Calculated properties

Q: What does DFT-LDA give for V4S3Se3Te2 (Pm)?
A: The total magnetic moment per atom is 0.23 Bohr magnetons per atom.